## In3Au3Co2 (P3m1, trigonal), +3% uniaxial strain along [0001], other dimensions held
DFT (LDA) results
density of states N(E) averaged over approximately E_F ± 0.2 eV: 0.566 states/eV per atom
electron spin polarization in an energy window around E_F: -19.27 %
maximum site-projected spin moment: 1.565 μB
uniaxial normal stress (compression negative): 3.037 GPa

## α-SnO (P4/nmm, tetragonal), -1.6% biaxial strain in the (001) plane
rSCAN results
density of states N(E) averaged over approximately E_F ± 0.2 eV: 0.043 states/eV per atom

## CdMg3 (Pm-3m, cubic)
SCAN results
density of states N(E) averaged over approximately E_F ± 0.2 eV: 0.384 states/eV per atom
mean Fermi speed: 10.52 10⁵ m/s

## Pd2LaGe2 (I4/mmm, tetragonal)
LDA (VWN) results
density of states N(E) averaged over approximately E_F ± 0.2 eV: 0.582 states/eV per atom

## Ga4Sb3P (P-43m), +1% biaxial strain in the (001) plane
DFT-PBE results
density of states N(E) averaged over approximately E_F ± 0.2 eV: 0.022 states/eV per atom
strain energy E_s: 1.366 meV atom⁻¹
mean in-plane normal stress in the tension-positive convention: 0.846 GPa

## NbWO4 (Cmmm, orthorhombic), at 10 GPa
DFT-PBEsol results
density of states N(E) averaged over approximately E_F ± 0.2 eV: 0.464 states/eV per atom

## SnHfZr2Te8, free-standing 2D crystal, -0.8% biaxial strain in its plane
DFT-PBEsol results
remark: doubtful
density of states N(E) averaged over approximately E_F ± 0.2 eV: 0.307 states/eV per atom

## Al4Ni3Co (Im-3m, cubic), -1% biaxial strain in the (001) plane
DFT-PBEsol results
density of states N(E) averaged over approximately E_F ± 0.2 eV: 0.560 states/eV per atom
electron spin polarization in an energy window around E_F: -17.47 %
maximum site-projected spin moment: 0.540 μB
strain energy E_s: 0.911 meV atom⁻¹
mean in-plane normal stress in the tension-positive convention: -1.343 GPa

## TlAgLu2 (Fm-3m, cubic), at 6 GPa
rev-vdW-DF2 results
density of states N(E) averaged over approximately E_F ± 0.2 eV: 0.814 states/eV per atom
mean Fermi speed: 2.543 10⁵ m/s

## Mg4LiAs3 (P-6m2, hexagonal)
revPBE results
remark: doubtful
density of states N(E) averaged over approximately E_F ± 0.2 eV: 0.043 states/eV per atom

## ZrHf2C3 (I4/mmm, tetragonal)
DFT-PBEsol results
density of states N(E) averaged over approximately E_F ± 0.2 eV: 0.141 states/eV per atom
ω_p (basal plane): 3.139 eV
bulk resistivity × MFP, directional mean: 32.91 10⁻¹⁶ Ω m²
in-plane ρ_0 × λ (⊥ c): 33.32 10⁻¹⁶ Ω m²
product of resistivity and electron mean free path along the c direction: 32.12 10⁻¹⁶ Ω m²

## Al5N3P2 (R-3m, rhombohedral)
DFT (LDA) results
density of states N(E) averaged over approximately E_F ± 0.2 eV: 0.197 states/eV per atom

## B2 NiSi
DFT-PBEsol results
density of states N(E) averaged over approximately E_F ± 0.2 eV: 0.283 states/eV per atom
mean Fermi speed: 6.971 10⁵ m/s

## ReMoTe4 (P-6m2, hexagonal), at 0.5 GPa
DFT (LDA) results
density of states N(E) averaged over approximately E_F ± 0.2 eV: 0.666 states/eV per atom
electron spin polarization in an energy window around E_F: 6.04 %
maximum site-projected spin moment: 0.174 μB

## WMo2SnTe8, sheet, +2.25% uniaxial strain in its plane, at right angles to a shortest lattice vector, other dimensions held
PBE+D3(BJ) results
density of states N(E) averaged over approximately E_F ± 0.2 eV: 0.516 states/eV per atom
strain energy E_s: 3.518 meV atom⁻¹
2D uniaxial stress σ (positive in tension): 2.803 N/m

## In2TeS (R-3m, rhombohedral)
DFT-PBEsol results
density of states N(E) averaged over approximately E_F ± 0.2 eV: 0.480 states/eV per atom
mean Fermi speed: 7.378 10⁵ m/s

## LiMgH2 (P4/mmm), at 10 GPa
r2SCAN+D3(BJ) results
density of states N(E) averaged over approximately E_F ± 0.2 eV: 0.183 states/eV per atom
mean Fermi speed: 6.918 10⁵ m/s
modulus of rigidity (Hill average): 27.82 GPa
isotropic Young's modulus in the Voigt–Reuss–Hill (VRH) scheme: 73.54 GPa
C11: 154.1 GPa
C12: 46.14 GPa

## SnGe (P3m1, trigonal), on the lattice of InSn
WC+SOC results
remark: doubtful
density of states N(E) averaged over approximately E_F ± 0.2 eV: 0.506 states/eV per atom
mean Fermi speed: 8.271 10⁵ m/s

## Bi4AuSn4Cu (C2, monoclinic), +1.6% biaxial strain in the (001) plane
DFT-PBE results
density of states N(E) averaged over approximately E_F ± 0.2 eV: 0.543 states/eV per atom
strain energy E_s: 3.557 meV atom⁻¹
mean in-plane normal stress in the tension-positive convention: 1.082 GPa

## Co2RuTa (P4/mmm, tetragonal), +4.5% shear strain between [001] and [110]
DFT (LDA) results
density of states N(E) averaged over approximately E_F ± 0.2 eV: 0.980 states/eV per atom
mean Fermi speed: 3.400 10⁵ m/s
strain energy E_s: 15.48 meV atom⁻¹
shear stress component: 8.957 GPa

## RuWTa (Amm2, orthorhombic)
DFT-PBEsol results
density of states N(E) averaged over approximately E_F ± 0.2 eV: 0.823 states/eV per atom

## SiGe5C2 (P3m1)
GFN1-xTB (tight binding) results
density of states N(E) averaged over approximately E_F ± 0.2 eV: 0.544 states/eV per atom

## FePbO2 (P4/mmm, tetragonal)
DFT-PBEsol results
density of states N(E) averaged over approximately E_F ± 0.2 eV: 0.544 states/eV per atom
mean Fermi speed: 3.168 10⁵ m/s
electron spin polarization in an energy window around E_F: -71.80 %
maximum site-projected spin moment: 2.942 μB

## CoFeO2 (P4/mmm, tetragonal)
LAK results
remark: not the ground state
density of states N(E) averaged over approximately E_F ± 0.2 eV: 0.410 states/eV per atom
mean Fermi speed: 2.086 10⁵ m/s
electron spin polarization in an energy window around E_F: -100 %
maximum site-projected spin moment: 3.843 μB